Task: estimate the DFT-r2SCAN result for HfFePtSi2 (I-4m2).
Answer: cell volume per atom 14.5 Å³ per atom

Q: What does DFT-PBEsol give for Sr3Mg2Ag2As4 (P-3m1)?
A: The bulk modulus B_0 is 54 GPa.

Task: estimate the DFT-r2SCAN result for NaBiCl6 (R-3m).
Answer: cell volume per atom 33.4 Å³ per atom

Task: estimate the DFT-PBEsol result for AgNbN2 (R-3m).
Answer: E_form -0.42 eV/atom

Task: estimate the DFT-HSE06 result for Sc3UCo6Ge2 (P3m1).
Answer: density of states within about 0.4 eV of the Fermi energy 0.525 states/eV per atom

Task: estimate the DFT-HSE06 result for VCrPt6 (P4/mmm) (-0.75% biaxial strain in the (001) plane) (remark: doubtful: the cells may be in different spin or electronic states, so their differences needn't come from the stated change).
Answer: density of states within about 0.2 eV of the Fermi energy 0.605 states/eV per atom, near-E_F spin polarization 25.98 %, highest spin magnetic moment among all atomic sites 3.494 μB and E(ε) − E(0) 0.927 meV per atom

Q: What does MS-B86bl give for ScZrP2 (Imma) (remark: doubtful: it includes the strain energy of another functional's geometry)?
A: The E − E(R-3m ordering) is 0.254 meV per atom.

Q: What does DFT-PBEsol give for In2Al6AsPSb6 (Cm) (-1.5% biaxial strain in the (001) plane)?
A: The E(ε) − E(0) is 4.692 meV per atom and the avg. in-plane stress (+ = tension) is -1.779 GPa.